[LDA] Au4Cu in I4/mmm: density of states within about 0.2 eV of the Fermi level = 0.266 states/eV per atom
[r2SCAN] Nb2Zr4B3C in C2: density of states within about 0.2 eV of the Fermi level = 0.647 states/eV per atom